First-principles data

amorphous InGaZnO4 with a low mass density of 5.53 g cm⁻³, O atom (bonded to 1 In, 1 Ga and 1 Zn at 1.81 to 2.13 Å), quenched structure 4, no defects / LAK on r²SCAN geometries (remark: such values missed their lab check; a learned potential made the glass; the sign means little, as η is near 1) / quadrupole coupling C_Q of ¹⁷O: 2.32 MHz
amorphous oxide with a metal composition of In:Ga:Zn = 3:1:1, O atom (of a hydroxyl; neighbours Ga at 2.03 Å (which has 6 O), In at 2.18 Å (4 O), In at 2.22 Å (6 O); H at 0.971 Å; 0.97 Å from the defect) at interstitial H (charge -1; as a hydroxyl; nearest metals Ga at 2.3 Å, In at 2.5 Å, In at 2.5 Å, In at 2.8 Å and Ga at 2.9 Å) / LAK on r²SCAN geometries (remark: such values missed their lab check; a learned potential made the glass; it may ionize in a larger cell; metals trap two of the electrons, and in HSE06 such forms are almost never as stable as charge +1; includes a lasting rearrangement of the glass) / quadrupole coupling C_Q of ¹⁷O: -6.20 MHz / field-gradient asymmetry η: 0.26
polar orthorhombic HfO2 (space group 29) with cation-site Ni at 9.38% and compensating O vacancies on 4.69% of the O sublattice, σ = 0, Hf29Ni3O61 SQS (one configuration), homogeneous P reversal through Pbcm, O anions traversing the metal planes / r²SCAN+rVV10 / volume per cation site (at the transition state): 32.12 Å³ / computed band gap (at the transition state): 1.89 eV
Ru/Si-terminated CsCl-type RuSi(110) with one Ru atom replaced by S at a depth of 4.2 Å / r²SCAN+rVV10 on rescaled rev-vdW-DF2 geometries (remark: the same calculation in rev-vdW-DF2 missed its lab check on pure metals) / substitution energy (S taken from gaseous H2S minus H2, Ru returned to solid Ru): 4.80 eV
Si-terminated hexagonal MoSi2(10-11) with adsorbed MoOBr / detailed balance with unit sticking on rev-vdW-DF2 (remark: this method missed its lab check on binding energies) / log10 of the desorption rate constant in s⁻¹ (200 °C): -39.0 / log10 of the desorption rate constant in s⁻¹ (300 °C): -28.9 / log10 of the desorption rate constant in s⁻¹ (400 °C): -21.8
gaseous GeMe, name: methylgermanium / ωB97X-D3(BJ) / Ge-C distance: 1.985 Å
β-trisilicon tetranitride, N_Si, net magnetization 1 μB (q = +2), 0 μB (q = +1) / DD-r²SCAN (remark: a lower electronic state was found; such values missed their lab check) / relaxation energy (charge +1, from the geometry of charge +2): 1.39 eV
amorphous oxide with a metal composition of In:Ga:Zn = 10:1:1, In atom (bonded to 5 O; 3.83 Å from the defect) at an O vacancy holding one H (charge +1; as H on metal; the missing O was bonded to 2 In and 1 Ga; nearest metals Ga at 2.0 Å, In at 2.4 Å, In at 2.7 Å, In at 3.1 Å and In at 3.3 Å) / LAK on r²SCAN geometries (remark: such values missed their lab check, which had only other elements; a learned potential made the glass; the sign means little, as η is near 1) / quadrupole coupling C_Q of ¹¹⁵In: -88 MHz
zinc-blende GeSi (F-43m, #216), P_i, ordered cell, defect charge +1, defect density 1e20 cm⁻³, scattering by free carriers not included / HSE06 (partly with r²SCAN force constants) + T-matrix and Boltzmann transport (remark: the same calculation in r2SCAN missed its lab check on dopants that give free carriers; from a small supercell, whose images affect the defect strongly; the real, disordered material conducts heat much less well; rough, as an atom is too loosely held to be harmonic) / reduction of the lattice thermal conductivity at 300 K: 55 % / added thermal resistivity at 300 K: 9.2 m K/kW
gas-phase reaction SiH3Cl → SiHCl + H2 / transition-state theory on ωB97M-V//PBE0-D3(BJ) with Lindemann falloff (remark: this method missed its lab check on main-group rates) / log10 of the rate constant in s⁻¹ (300 °C, in 100 Pa of N2): -11.2
amorphous SiO2 with 4.1 OH per nm², tris(acetylacetonato)ruthenium adsorbed on a full inhibitor layer of bis(dimethylamino)dimethylsilane (bound by SiMe2(NMe2)2 + H* → SiC4H12N* + C2H7N; 2.1 per nm²), less one molecule per cell,, 1.45 nm² cell / transition-state theory on rev-vdW-DF2//r²SCAN+rVV10 (remark: not checked against measurements; one patch of a glass that a learned potential made; the reference layer relaxed to a lower form; the slab has a lower form; with estimated vibrations) / Arrhenius activation energy of molecular desorption (250 °C): 0.98 eV / log10 of the rate constant of molecular desorption in s⁻¹ (150 °C): 7.6 / log10 of the rate constant of molecular desorption in s⁻¹ (250 °C): 9.9 / log10 of the rate constant of molecular desorption in s⁻¹ (350 °C): 11.4
amorphous oxide with a metal composition of In:Ga:Zn = 4:2:3, O atom (bonded to 1 In and 2 Ga; 3.72 Å from the defect) at interstitial H (charge -1; as H on metal; nearest metals In at 1.9 Å, In at 2.1 Å, In at 3.0 Å, Zn at 3.3 Å and Ga at 3.6 Å) / DFT-r2SCAN (remark: such values missed their lab check; a learned potential made the glass; usually not the lowest form at this charge) / quadrupole coupling C_Q of ¹⁷O: 5.03 MHz / field-gradient asymmetry η: 0.26
Si dangling bond (backed by three Si) near the interface of HfO2/nitrided SiO2 on Si(001), 0.5 Å from the bottom SiO2/Si(001) interface (interface 4), on the Si side / DFT-HSE06 (remark: one site in one model; shallow levels aren't counted) / stable charge with the Fermi level at the VBM of Si: 1 e / stable charge with the Fermi level at the CBM of Si: -1 e
SiO2/Si(001) interface, Si dangling bond (backed by three Si, a model of the Pb1 centre) with added OH near the interface, z = 0.7 Å into Si, with z = 0 at interface 2 / DFT-r2SCAN (remark: one site in one model; shallow levels aren't counted; a lower structure may be missing) / stable charge across the gap of Si: 0.00 e
gas-phase dissociation dmbd → CH3C(CH2)CCH2 + CH3, parent molecule: 2,3-dimethyl-1,3-butadiene / ωB97M-V//ωB97X-D3(BJ) (remark: not checked against measurements) / bond dissociation energy at 0 K: 3.83 eV
organosilicate glass (SiCOH) with two methyl groups to three Si (modelled as Si27C18O45H54), reaction Si-CH3 + H2S → Si-SH + CH4 of one molecule with one Si-CH3 bond, at one 1.85 Å bond picked as typical, with the attacked Si bonded to 3 O and 1 C, and the leaving C to 3 H and 1 Si at angles of 108°, 112° and 113° to the bond, in the product / r²SCAN+rVV10 (remark: the glass is a bond-switching model) / distance from the attacked Si to the molecule's S: 2.12 Å
hydroxylated monoclinic HfO2(-111), with 2.3 terminal OH and 2.3 bridging OH per nm², O atom (bonded to C and Si, and to Hf of the surface) of intact adsorbed SiMe3(OMe), coverage 0.76 per nm² / HSE06 ΔSCF on r²SCAN+rVV10 geometries (remark: its lab check passed, but had no case like this; at best metastable, as a reacted form is lower) / core-level O 1s binding energy (from the vacuum level of the adsorbate-free surface, calibrated to one measured line): 538.11 eV / core-level O 1s binding-energy shift (relative to the substrate's own line): 2.92 eV
gas-phase dissociative electron attachment e⁻ + NMe2Pr → (CH3)2NCH2CH2⁻ + CH3, parent molecule: N,N-dimethylpropylamine / r²SCAN-D4//ωB97X-D3(BJ) (remark: not checked against measurements) / thermochemical threshold energy at 0 K: 3.31 eV
single Ru adatom on Cu(111) with In in a quarter of its top layer / DFT-PBEsol (remark: the same calculation in r2SCAN+rVV10 missed its lab check on metal adatoms; functionals disagree on its spin; the added element's arrangement is assumed) / adsorption energy from the free atom (negative if bound): -4.936 eV
Mo_ad on the Se-terminated surface of free-standing monolayer MoSSe (Janus 2H) / DFT-HSE06 (remark: the same atoms are lower as another defect; not checked against measurements) / binding energy of the free neutral atom to the sheet (positive if bound): 0.45 eV
Al(CH3)F on Al-terminated gamma-TiAl(110) / rev-vdW-DF2 / shortest bond from adsorbate Al to surface Ti: 2.68 Å / shortest bond from adsorbate Al to surface Al: 2.77 Å / shortest bond from adsorbate F to surface Al: 1.87 Å / Al-C bond length within the adsorbate: 1.97 Å / C-H bond length within the adsorbate: 1.10 Å / Al-F bond length within the adsorbate: 1.89 Å
neutral Br atom interacting with a neutral Pd atom in vacuum, lowest state found, head-on (180° c.m. scattering), c.m. energies / scalar-relativistic CCSD(T) (remark: not checked against measurements; less sure, as one determinant describes the pair poorly) / distance of closest approach (at 3000 eV): 0.4644 Å
bare Rh(111) slab, surface Rh atom (bonded to 9 Rh, and to 2 C of the adsorbate; 0.2 Å above the adsorbate-free surface's top heavy atom) beside intact adsorbed hexafluoroacetylacetone (enol), adsorbate coverage of 1.01 per nm² / r²SCAN ΔSCF on r²SCAN+rVV10 geometries (remark: its lab check passed, but had no case like this) / core-level Rh 3d5/2 binding energy (from the Fermi level, calibrated to one measured line): 307.30 eV / core-level Rh 3d5/2 binding-energy shift (relative to the substrate's own line): 0.08 eV / initial-state part of the Rh 3d5/2 shift (relative to the substrate's own line): -0.24 eV / final-state (screening) part of the Rh 3d5/2 shift (relative to the substrate's own line): 0.32 eV
overall reaction Mo(CH2CHCHCH2)3(g) + 12 O2(g) → Mo(s) + 12 CO2(g) + 9 H2(g) / r²SCAN+rVV10//rev-vdW-DF2 (remark: this method missed its lab check, putting depositions too far uphill) / electronic reaction energy: -47.20 eV / reaction free energy with each gas at 1 bar (200 °C): -52.86 eV / reaction free energy with each gas at 1 bar (300 °C): -53.78 eV / reaction free energy with each gas at 1 bar (400 °C): -54.73 eV
tetragonal lithium rhodium hydride Li4RhH4 (I4/m, #87), r2SCAN-relaxed structure / DFT-r2SCAN / ballistic conductance per area (across the (001) plane): 0.422 ×10¹⁵ S/m² / ballistic conductance per area (across the (100) plane): 0.320 ×10¹⁵ S/m² / ballistic conductance per area (across the (110) plane): 0.310 ×10¹⁵ S/m² / ballistic conductance per area (across the (101) plane): 0.418 ×10¹⁵ S/m² / ballistic conductance per area (across the (111) plane): 0.404 ×10¹⁵ S/m²
a 3-atom Ag cluster on bare Ge(100), with buckled dimers (p(2×2)), lowest form found, unreacted with the surface / rev-vdW-DF2 (remark: the same calculation in r2SCAN+rVV10 missed its lab check; may include a change of the surface itself) / binding energy per atom against isolated adatoms (positive if bound): 0.38 eV / energy per atom relative to the bulk metal: 0.46 eV / binding energy per atom against free atoms (positive if bound): 2.30 eV
reaction between CH3COOH and Si(OH)(OSiH3)3 in aqueous solution giving Si(OH)(OSiH3)2(OC(O)(CH3)) and SiH3(OH), 1 M undissociated species in pure water, implicit solvent only / LC-ωPBE-D3(BJ)/SMD//B3LYP-D4 (remark: checked against only a few measurements) / Gibbs energy of reaction at 25 °C: 29.6 kJ/mol
bare β-Ga2O3(010), surface O atom (bonded to 2 Ga; level with the surface's top heavy atom; one of 8 alike) / r²SCAN ΔSCF on r²SCAN+rVV10 geometries (remark: its lab check passed, but had no case like this; the surface is metastable, as it has a lower form) / core-level O 1s binding energy (from the vacuum level, calibrated to one measured line): 535.48 eV / core-level O 1s binding-energy shift (relative to the substrate's own line): -0.86 eV / initial-state part of the O 1s shift (relative to the substrate's own line): -0.88 eV / final-state (screening) part of the O 1s shift (relative to the substrate's own line): 0.02 eV
bare Si(001)-2×1 surface with one Sn atom occupying the closest equivalent top-layer position that has no bond to the site, reaction SiH2Cl2(g) → SiHCl2* + H* (dissociative adsorption) at the two atoms of one dimer (bare Si and bare Si), 2.36 nm² surface cell / transition-state theory on r²SCAN+rVV10 (remark: this method missed its lab check on barriers) / log10 of the rate constant of crossing the barrier in s⁻¹ (from the adsorbed state, 800 °C): 10.6 / log10 of the rate constant of crossing the barrier in s⁻¹ (from the adsorbed state, 1000 °C): 10.8
substrate-free 1L 2H-MoTe2 with one Al adatom / DFT-HSE06 (remark: the spin is unsure; may be a broken-symmetry spin state; such sites, shapes and spins missed their lab check) / net spin moment (charge -1): 0.0 μB
neutral Ge atom interacting with a neutral Tl atom in vacuum, lowest-energy electronic solution found, vs. two non-interacting atoms / scalar-relativistic LDA (remark: not checked against measurements; lacks spin-orbit coupling, which matters here) / interaction energy (1.1 Å apart): 132.9 eV / interaction energy (1.2 Å apart): 83.24 eV / interaction energy (1.3 Å apart): 52.39 eV / interaction energy (1.4 Å apart): 32.91 eV / interaction energy (1.5 Å apart): 20.42 eV / interaction energy (1.6 Å apart): 12.33 eV
amorphous oxide with a metal composition of In:Ga:Zn = 1:1:2, In atom (bonded to 6 O; 3.62 Å from the defect) at an O vacancy (charge 0; the missing O was bonded to 1 Ga and 3 Zn; nearest metals Ga at 1.4 Å, Zn at 1.7 Å, Zn at 2.0 Å, Zn at 2.2 Å and In at 2.9 Å) / HSE06 on r²SCAN geometries (remark: such values missed their lab check, which had only other elements; a learned potential made the glass) / quadrupole coupling C_Q of ¹¹⁵In: 340 MHz